Calculated properties

* Pca2₁ Hf$_{0.5}$Zr$_{0.5}$O$_2$ with 3.12% Y on cation sites and 1.56% F on anion sites, zero stress, single Zr$_{16}$Hf$_{15}$YO$_{63}$F SQS, lowest-energy unconstrained switching path found, 32 f.u. reversed: HSE06 on r²SCAN+rVV10 geometries (remark: not checked against measurements) switching barrier 65.3 meV per formula unit